With SCAN, we obtain for a neutral native Ti interstitial in O6Pb2TiZr (Pm) (periodic cell with 30 atoms) (remark: doubtful: the moment doesn't fit the electron count, so bands are partly filled on this k-mesh) a net spin magnetisation per cell of 1.5 Bohr magnetons and a largest local magnetic moment (spin contribution) of 0.596 Bohr magnetons.

With r²SCAN, we obtain for Zr substituting for Sc (site 2 of 2) in Y3Sc2In3N8 (Pm) (1 in 4) (remark: doubtful) a net spin magnetisation per cell of 0.259 Bohr magnetons and a largest local magnetic moment (spin contribution) of 0.017 Bohr magnetons.

Calculations on Si at the Ga position in Al3Ga2N5 (R-3m) (Si doping level: 25%) with PBE+D3 (remark: doubtful: the run may have ended in a false, metastable or unconverged electronic or spin state) yield a net spin magnetisation per cell of 0.000 Bohr magnetons and a largest local magnetic moment (spin contribution) of 0.000 Bohr magnetons.

Calculations on a neutral native P interstitial in GaP (R-3m) (periodic cell with 28 atoms) with r²SCAN yield a net spin magnetisation per cell of 1 Bohr magnetons and a largest local magnetic moment (spin contribution) of 0.164 Bohr magnetons.

With LDA, we obtain for S at the P position (site 3 of 4) in Al2Ga3NP4 (R3m) (S doping level: 6.25%) (remark: doubtful) a net spin magnetisation per cell of 0.011 Bohr magnetons and a largest local magnetic moment (spin contribution) of 0.001 Bohr magnetons.

With vdW-DF-cx, we obtain for neutral Mo on the Se site (next to 3 W) in MoSe4W (P-6m2) (periodic cell with 24 atoms) a net spin magnetisation per cell of 2 Bohr magnetons and a largest local magnetic moment (spin contribution) of 1.556 Bohr magnetons.

With PBE+D3(BJ), we obtain for Si at the Al position (site 1 of 2) in Al2Se2Te2Zn (C2) (Si doping level: 10%) (remark: doubtful: the moment doesn't fit the electron count, so bands are partly filled on this k-mesh) a net spin magnetisation per cell of 0.778 Bohr magnetons and a largest local magnetic moment (spin contribution) of 0.125 Bohr magnetons.

With PBE+D3, we obtain for a neutral native Al interstitial in Al2Se3 (R3) (periodic cell with 40 atoms) (remark: doubtful) a net spin magnetisation per cell of 0.500 Bohr magnetons and a largest local magnetic moment (spin contribution) of 0.018 Bohr magnetons.

With LDA, we obtain for a neutral H interstitial in rock-salt TlBr (Fm-3m) (32-atom cell) a net spin magnetisation per cell of 1 Bohr magnetons and a largest local magnetic moment (spin contribution) of 0.537 Bohr magnetons.

Calculations on Al at the Zn position (site 3 of 3) in CoO4Zn3 (Pm) (on 1 of 12 sublattice sites) with PBE yield a net spin magnetisation per cell of 0.000 Bohr magnetons and a largest local magnetic moment (spin contribution) of 2.418 Bohr magnetons.

With PBE, we obtain for As at the S position (next to 3 Cd and 1 Hg) in CdHgS2 (R3m) (on 1 of 14 sublattice sites) (remark: doubtful) a net spin magnetisation per cell of 0.246 Bohr magnetons and a largest local magnetic moment (spin contribution) of 0.048 Bohr magnetons.

Calculations on F at the O position (next to 2 Ta and 1 Y) in O8ScTa2Y (P2) (F doping level: 12.5%) with PBE yield a net spin magnetisation per cell of 1 Bohr magnetons and a largest local magnetic moment (spin contribution) of 0.141 Bohr magnetons.

With SCAN, we obtain for a neutral native Al interstitial in AlGa5N6 (P31m) (periodic cell with 36 atoms) a net spin magnetisation per cell of 0.938 Bohr magnetons and a largest local magnetic moment (spin contribution) of 0.205 Bohr magnetons.

With PBEsol, we obtain for vanadium at the Ti position in O2Ti-II (Pbcn) (on 1 of 8 sublattice sites) a net spin magnetisation per cell of 1 Bohr magnetons and a largest local magnetic moment (spin contribution) of 0.633 Bohr magnetons.

Calculations on a neutral Si vacancy (site 1 of 2) in GeN8Si5 (I-4) (periodic cell with 28 atoms) with RPBE yield a net spin magnetisation per cell of 4 Bohr magnetons and a largest local magnetic moment (spin contribution) of 0.619 Bohr magnetons.

Calculations on N at the O position (site 10 of 10) in NbO10TaV2 (Pm) (N doping level: 10%) with WC yield a net spin magnetisation per cell of 1 Bohr magnetons and a largest local magnetic moment (spin contribution) of 0.680 Bohr magnetons.